formula & space group & theory & result \\
\hline
Ca$_{3}$Mn$_{2}$Si$_{4}$O$_{14}$ & C2/c & r2SCAN+U & root mean square displacement (RMSD) of Ca along the crystallographic a axis at 298 K 0.113 Å; Ca rms displacement from equilibrium along b, ⟨u_b²⟩^(1/2), at 298 K 0.093 Å; root-mean-square displacement of calcium along the c axis at 298 K 0.088 Å; root mean square displacement (RMSD) of Mn along the crystallographic a axis at 298 K 0.068 Å; Mn rms displacement from equilibrium along b, ⟨u_b²⟩^(1/2), at 298 K 0.075 Å; root-mean-square displacement of manganese along the c axis at 298 K 0.068 Å \\
YPSe$_{3}$S & P$\bar{1}$ & r2SCAN+rVV10 & root mean square displacement (RMSD) of Y along the crystallographic a axis at 298 K 0.118 Å; Y rms displacement from equilibrium along b, ⟨u_b²⟩^(1/2), at 298 K 0.143 Å; root-mean-square displacement of yttrium along the c axis at 298 K 0.144 Å; root mean square displacement (RMSD) of P along the crystallographic a axis at 298 K 0.117 Å; P rms displacement from equilibrium along b, ⟨u_b²⟩^(1/2), at 298 K 0.113 Å; root-mean-square displacement of phosphorus along the c axis at 298 K 0.138 Å \\
Sm$_{3}$NiAlS$_{7}$ & P6$_{3}$ & DFT-r2SCAN & root-mean-square displacement of sulfur along the c axis at 298 K 0.089 Å; S RMS displacement ⊥ c at 298 K 0.090 Å \\
CsGdZnTe3 & Cmcm & r2SCAN+rVV10 & root mean square displacement (RMSD) of Zn along the crystallographic a axis at 298 K 0.132 Å; Zn rms displacement from equilibrium along b, ⟨u_b²⟩^(1/2), at 298 K 0.149 Å; root-mean-square displacement of zinc along the c axis at 298 K 0.120 Å; root mean square displacement (RMSD) of Te along the crystallographic a axis at 298 K 0.112 Å; Te rms displacement from equilibrium along b, ⟨u_b²⟩^(1/2), at 298 K 0.124 Å; root-mean-square displacement of tellurium along the c axis at 298 K 0.115 Å \\
Sc$_{2}$In & P6$_{3}$/mmc & DFT-r2SCAN & root-mean-square displacement of scandium along the c axis at 298 K 0.106 Å; Sc RMS displacement ⊥ c at 298 K 0.098 Å; root-mean-square displacement of indium along the c axis at 298 K 0.095 Å; In RMS displacement ⊥ c at 298 K 0.088 Å \\
BaSeO$_{3}$ & P2$_{1}$/m & DFT-r2SCAN & root mean square displacement (RMSD) of O along the crystallographic a axis at 298 K 0.115 Å; O rms displacement from equilibrium along b, ⟨u_b²⟩^(1/2), at 298 K 0.123 Å; root-mean-square displacement of oxygen along the c axis at 298 K 0.134 Å \\
CuMnGeS$_{4}$ & Imma & DFT-r2SCAN & root mean square displacement (RMSD) of Ge along the crystallographic a axis at 298 K 0.100 Å; Ge rms displacement from equilibrium along b, ⟨u_b²⟩^(1/2), at 298 K 0.090 Å; root-mean-square displacement of germanium along the c axis at 298 K 0.086 Å; root mean square displacement (RMSD) of S along the crystallographic a axis at 298 K 0.096 Å; S rms displacement from equilibrium along b, ⟨u_b²⟩^(1/2), at 298 K 0.089 Å; root-mean-square displacement of sulfur along the c axis at 298 K 0.089 Å \\
CaCoP$_{4}$O$_{12}$ & C2/c & r2SCAN+U & root mean square displacement (RMSD) of P along the crystallographic a axis at 298 K 0.085 Å; P rms displacement from equilibrium along b, ⟨u_b²⟩^(1/2), at 298 K 0.083 Å; root-mean-square displacement of phosphorus along the c axis at 298 K 0.103 Å; root mean square displacement (RMSD) of O along the crystallographic a axis at 298 K 0.114 Å; O rms displacement from equilibrium along b, ⟨u_b²⟩^(1/2), at 298 K 0.119 Å; root-mean-square displacement of oxygen along the c axis at 298 K 0.124 Å \\
ZnInGaTe$_{4}$ & I$\bar{4}$ & r2SCAN+rVV10 & root-mean-square displacement of zinc along the c axis at 298 K 0.129 Å; Zn RMS displacement ⊥ c at 298 K 0.128 Å; root-mean-square displacement of indium along the c axis at 298 K 0.125 Å; In RMS displacement ⊥ c at 298 K 0.118 Å; root-mean-square displacement of gallium along the c axis at 298 K 0.113 Å; Ga RMS displacement ⊥ c at 298 K 0.127 Å \\
Li4TaN3 & Ibca & DFT-r2SCAN & root mean square displacement (RMSD) of Li along the crystallographic a axis at 298 K 0.105 Å; Li rms displacement from equilibrium along b, ⟨u_b²⟩^(1/2), at 298 K 0.104 Å; root-mean-square displacement of lithium along the c axis at 298 K 0.103 Å; root mean square displacement (RMSD) of Ta along the crystallographic a axis at 298 K 0.060 Å; Ta rms displacement from equilibrium along b, ⟨u_b²⟩^(1/2), at 298 K 0.057 Å; root-mean-square displacement of tantalum along the c axis at 298 K 0.057 Å \\
Ca$_{2}$Ga$_{2}$Se$_{2}$S$_{3}$ & P$\bar{3}$m1 & r2SCAN+rVV10 & root-mean-square displacement of calcium along the c axis at 298 K 0.104 Å; Ca RMS displacement ⊥ c at 298 K 0.096 Å; root-mean-square displacement of gallium along the c axis at 298 K 0.104 Å; Ga RMS displacement ⊥ c at 298 K 0.103 Å; root-mean-square displacement of selenium along the c axis at 298 K 0.106 Å; Se RMS displacement ⊥ c at 298 K 0.097 Å \\
Co2SiO4 & Pnma & r2SCAN+U & root mean square displacement (RMSD) of Co along the crystallographic a axis at 298 K 0.077 Å; Co rms displacement from equilibrium along b, ⟨u_b²⟩^(1/2), at 298 K 0.071 Å; root-mean-square displacement of cobalt along the c axis at 298 K 0.069 Å; root mean square displacement (RMSD) of Si along the crystallographic a axis at 298 K 0.067 Å; Si rms displacement from equilibrium along b, ⟨u_b²⟩^(1/2), at 298 K 0.066 Å; root-mean-square displacement of silicon along the c axis at 298 K 0.056 Å \\
Rb$_{2}$Ba$_{6}$Sb$_{5}$HO & I4/mcm & r2SCAN+rVV10 & root-mean-square displacement of rubidium along the c axis at 298 K 0.141 Å; Rb RMS displacement ⊥ c at 298 K 0.165 Å; root-mean-square displacement of barium along the c axis at 298 K 0.132 Å; Ba RMS displacement ⊥ c at 298 K 0.118 Å; root-mean-square displacement of antimony along the c axis at 298 K 0.136 Å; Sb RMS displacement ⊥ c at 298 K 0.115 Å \\
Ba$_{3}$Fe$_{2}$WO$_{9}$ & P6$_{3}$mc & r2SCAN+U & root-mean-square displacement of barium along the c axis at 298 K 0.086 Å; Ba RMS displacement ⊥ c at 298 K 0.080 Å; root-mean-square displacement of iron along the c axis at 298 K 0.066 Å; Fe RMS displacement ⊥ c at 298 K 0.071 Å; root-mean-square displacement of tungsten along the c axis at 298 K 0.058 Å; W RMS displacement ⊥ c at 298 K 0.063 Å \\
LaMnF$_{5}$ & C2/c & r2SCAN+U & root mean square displacement (RMSD) of F along the crystallographic a axis at 298 K 0.163 Å; F rms displacement from equilibrium along b, ⟨u_b²⟩^(1/2), at 298 K 0.169 Å; root-mean-square displacement of fluorine along the c axis at 298 K 0.172 Å \\
AlVMoO7 & Pnma & DFT-r2SCAN & root mean square displacement (RMSD) of Al along the crystallographic a axis at 298 K 0.072 Å; Al rms displacement from equilibrium along b, ⟨u_b²⟩^(1/2), at 298 K 0.074 Å; root-mean-square displacement of aluminum along the c axis at 298 K 0.077 Å; root mean square displacement (RMSD) of V along the crystallographic a axis at 298 K 0.095 Å; V rms displacement from equilibrium along b, ⟨u_b²⟩^(1/2), at 298 K 0.064 Å; root-mean-square displacement of vanadium along the c axis at 298 K 0.079 Å \\
Zr$_{8}$C$_{5}$N$_{3}$ & R$\bar{3}$m & DFT-r2SCAN & root-mean-square displacement of zirconium along the c axis at 298 K 0.051 Å; Zr RMS displacement ⊥ c at 298 K 0.052 Å; root-mean-square displacement of carbon along the c axis at 298 K 0.060 Å; C RMS displacement ⊥ c at 298 K 0.060 Å; root-mean-square displacement of nitrogen along the c axis at 298 K 0.062 Å; N RMS displacement ⊥ c at 298 K 0.063 Å \\
NiFeGaO$_{4}$ & Imma & r2SCAN+U & root mean square displacement (RMSD) of Ga along the crystallographic a axis at 298 K 0.066 Å; Ga rms displacement from equilibrium along b, ⟨u_b²⟩^(1/2), at 298 K 0.058 Å; root-mean-square displacement of gallium along the c axis at 298 K 0.061 Å; root mean square displacement (RMSD) of O along the crystallographic a axis at 298 K 0.070 Å; O rms displacement from equilibrium along b, ⟨u_b²⟩^(1/2), at 298 K 0.068 Å; root-mean-square displacement of oxygen along the c axis at 298 K 0.068 Å \\
MnGa$_{2}$O$_{4}$ & I$\bar{4}$ & r2SCAN+U & root-mean-square displacement of manganese along the c axis at 298 K 0.124 Å; Mn RMS displacement ⊥ c at 298 K 0.087 Å; root-mean-square displacement of gallium along the c axis at 298 K 0.085 Å; Ga RMS displacement ⊥ c at 298 K 0.085 Å; root-mean-square displacement of oxygen along the c axis at 298 K 0.102 Å; O RMS displacement ⊥ c at 298 K 0.093 Å \\
Bi$_{6}$RuO$_{12}$ & P$\bar{1}$ & DFT-r2SCAN & root mean square displacement (RMSD) of O along the crystallographic a axis at 298 K 0.117 Å; O rms displacement from equilibrium along b, ⟨u_b²⟩^(1/2), at 298 K 0.116 Å; root-mean-square displacement of oxygen along the c axis at 298 K 0.115 Å \\
NaCu$_{3}$F$_{7}$ & C2/c & DFT-r2SCAN & root mean square displacement (RMSD) of F along the crystallographic a axis at 298 K 0.128 Å; F rms displacement from equilibrium along b, ⟨u_b²⟩^(1/2), at 298 K 0.129 Å; root-mean-square displacement of fluorine along the c axis at 298 K 0.118 Å \\
Fe2SiO4 & Pnma & r2SCAN+U & root mean square displacement (RMSD) of Fe along the crystallographic a axis at 298 K 0.082 Å; Fe rms displacement from equilibrium along b, ⟨u_b²⟩^(1/2), at 298 K 0.076 Å; root-mean-square displacement of iron along the c axis at 298 K 0.076 Å; root mean square displacement (RMSD) of Si along the crystallographic a axis at 298 K 0.070 Å; Si rms displacement from equilibrium along b, ⟨u_b²⟩^(1/2), at 298 K 0.072 Å; root-mean-square displacement of silicon along the c axis at 298 K 0.059 Å \\
Fe$_{4}$TeSe$_{3}$ & Amm2 & r2SCAN+rVV10 & root mean square displacement (RMSD) of Se along the crystallographic a axis at 298 K 0.112 Å; Se rms displacement from equilibrium along b, ⟨u_b²⟩^(1/2), at 298 K 0.112 Å; root-mean-square displacement of selenium along the c axis at 298 K 0.119 Å \\
LiZnPS$_{4}$ & I$\bar{4}$ & DFT-r2SCAN & root-mean-square displacement of sulfur along the c axis at 298 K 0.133 Å; S RMS displacement ⊥ c at 298 K 0.113 Å \\
kotoite-type Mg$_{3}$(BO$_{3}$)$_{2}$ & - & DFT-r2SCAN & root mean square displacement (RMSD) of O along the crystallographic a axis at 298 K 0.065 Å; O rms displacement from equilibrium along b, ⟨u_b²⟩^(1/2), at 298 K 0.077 Å; root-mean-square displacement of oxygen along the c axis at 298 K 0.069 Å \\
Y$_{5}$Co$_{2}$O$_{12}$ & P1 & r2SCAN+U & root mean square displacement (RMSD) of Y along the crystallographic a axis at 298 K 0.062 Å; Y rms displacement from equilibrium along b, ⟨u_b²⟩^(1/2), at 298 K 0.060 Å; root-mean-square displacement of yttrium along the c axis at 298 K 0.063 Å; root mean square displacement (RMSD) of Co along the crystallographic a axis at 298 K 0.053 Å; Co rms displacement from equilibrium along b, ⟨u_b²⟩^(1/2), at 298 K 0.054 Å; root-mean-square displacement of cobalt along the c axis at 298 K 0.057 Å \\
MnAl$_{2}$O$_{4}$ & Imma & r2SCAN+U & root mean square displacement (RMSD) of O along the crystallographic a axis at 298 K 0.067 Å; O rms displacement from equilibrium along b, ⟨u_b²⟩^(1/2), at 298 K 0.066 Å; root-mean-square displacement of oxygen along the c axis at 298 K 0.063 Å \\
CrMoO$_{3}$ & R$\bar{3}$ & r2SCAN+U & root-mean-square displacement of chromium along the c axis at 298 K 0.055 Å; Cr RMS displacement ⊥ c at 298 K 0.054 Å; root-mean-square displacement of molybdenum along the c axis at 298 K 0.052 Å; Mo RMS displacement ⊥ c at 298 K 0.055 Å; root-mean-square displacement of oxygen along the c axis at 298 K 0.068 Å; O RMS displacement ⊥ c at 298 K 0.065 Å \\
VP$_{2}$O$_{7}$ & C2/c & r2SCAN+U & root mean square displacement (RMSD) of O along the crystallographic a axis at 298 K 0.098 Å; O rms displacement from equilibrium along b, ⟨u_b²⟩^(1/2), at 298 K 0.109 Å; root-mean-square displacement of oxygen along the c axis at 298 K 0.099 Å \\
FeGeF$_{6}$ & P$\bar{1}$ & r2SCAN+U & root mean square displacement (RMSD) of Fe along the crystallographic a axis at 298 K 0.098 Å; Fe rms displacement from equilibrium along b, ⟨u_b²⟩^(1/2), at 298 K 0.096 Å; root-mean-square displacement of iron along the c axis at 298 K 0.091 Å; root mean square displacement (RMSD) of Ge along the crystallographic a axis at 298 K 0.090 Å; Ge rms displacement from equilibrium along b, ⟨u_b²⟩^(1/2), at 298 K 0.089 Å; root-mean-square displacement of germanium along the c axis at 298 K 0.084 Å \\
MnIn$_{2}$SnO$_{6}$ & R3 & r2SCAN+U & root-mean-square displacement of oxygen along the c axis at 298 K 0.082 Å; O RMS displacement ⊥ c at 298 K 0.074 Å \\
CoGaRhO$_{4}$ & P4$_{1}$22 & r2SCAN+U & root-mean-square displacement of oxygen along the c axis at 298 K 0.067 Å; O RMS displacement ⊥ c at 298 K 0.067 Å \\